Task: estimate the r2SCAN result for AgPtAuF6 (P-31c).
Answer: me* 0.62 mₑ

Q: What does r²SCAN+rVV10 give for Na3Ag5Br8 (R-3m)?
A: The me* is 0.27 mₑ.

Q: What does r2SCAN give for BaSm2Ti3O10 (Cmcm)?
A: The me* is 0.72 mₑ.

Q: What does r²SCAN+U give for the strontium manganese titanium oxide Sr₄MnTi₃O₁₂ (Im3̄m)?
A: The me* is 0.81 mₑ.

Task: estimate the r2SCAN result for K2Tl2CdF6 (C2/m).
Answer: me* 0.69 mₑ

Task: estimate the r2SCAN result for langasite-type La₃Ga₅GeO₁₄.
Answer: me* 0.46 mₑ

Task: estimate the r²SCAN+rVV10 result for TlPbPO₄ (P2₁/m).
Answer: me* 0.53 mₑ

Q: What does r2SCAN give for SrGe₂O₅ (P1̄)?
A: The me* is 0.36 mₑ.

Task: estimate the r²SCAN+rVV10 result for the francium potassium thallium chloride Fr₂KTlCl₆ (Fm3̄m).
Answer: me* 0.64 mₑ

Q: What does r2SCAN give for PbBiO₂I (I4mm)?
A: The me* is 0.36 mₑ.

Task: estimate the r²SCAN+rVV10 result for the terbium osmium bromide Tb₄OsBr₄ (C2/c).
Answer: me* 2.60 mₑ

Task: estimate the r²SCAN+U result for Li3MnNbO6 (C2).
Answer: me* 3.10 mₑ